| formula | case | functional | remark | mean O 1s binding energy shift in the initial-state approximation, relative to the same atoms without the defect [eV] |
|---|---|---|---|---|
| In-Ga-Zn oxide (amorphous, 1:2:1 metal atomic ratio) | 10 O atoms (those within 4 Å of the defect) at an O vacancy holding one H (charge -1; as H on metal; the missing O was bonded to 1 In and 2 Ga; nearest metals Ga at 1.9 Å, In at 2.0 Å, Ga at 2.5 Å, Zn at 2.7 Å and In at 3.1 Å) | r2SCAN | not checked against measurements; a learned potential made the glass; metals trap two of the electrons, and in HSE06 such forms are almost never as stable as charge +1; includes a lasting rearrangement of the glass; without the cell's charged background, about 0.2 eV higher per unit of positive charge | -0.01 |
| a-InZnO (In:Zn = 5:1) | 18 non-hydroxyl O atoms (those within 4 Å of the defect) at an O vacancy holding two H (charge +2; as one H on metal and a hydroxyl; the missing O was bonded to 2 In and 1 Zn; nearest metals Zn at 1.8 Å, In at 2.2 Å, In at 2.5 Å, In at 3.4 Å and In at 3.4 Å) | r2SCAN | not checked against measurements; a learned potential made the glass; without the cell's charged background, about 0.2 eV higher per unit of positive charge | 0.20 |
| amorphous In-Ga-Zn oxide (In:Ga:Zn = 1:4:1) | 14 O atoms (those within 4 Å of the defect) at an O vacancy (charge +2; the missing O was bonded to 1 In and 2 Ga; nearest metals Ga at 2.1 Å, In at 2.1 Å, Ga at 2.6 Å, Ga at 3.0 Å and In at 3.5 Å) | r2SCAN | not checked against measurements; a learned potential made the glass; without the cell's charged background, about 0.2 eV higher per unit of positive charge | 0.23 |
| In-Ga-Zn oxide (amorphous, 3:2:1 metal atomic ratio) | 15 O atoms (those within 4 Å of the defect) at an O vacancy holding one H (charge -1; as H on metal; the missing O was bonded to 2 In, 1 Ga and 1 Zn; nearest metals Ga at 1.6 Å, In at 2.1 Å, In at 2.2 Å, Zn at 2.9 Å and Zn at 3.0 Å) | r2SCAN | not checked against measurements; a learned potential made the glass; it may ionize in a larger cell; metals trap two of the electrons, and in HSE06 such forms are almost never as stable as charge +1; without the cell's charged background, about 0.2 eV higher per unit of positive charge | -0.17 |
| In-Ga-Zn oxide (amorphous, 3:1:2 metal atomic ratio) | 12 O atoms (those within 4 Å of the defect) at interstitial H (charge -1; as H on metal; nearest metals Zn at 1.7 Å, In at 1.9 Å, In at 2.2 Å, In at 2.8 Å and In at 3.2 Å) | r2SCAN | not checked against measurements; a learned potential made the glass; usually not the lowest form at this charge; without the cell's charged background, about 0.2 eV higher per unit of positive charge | -0.05 |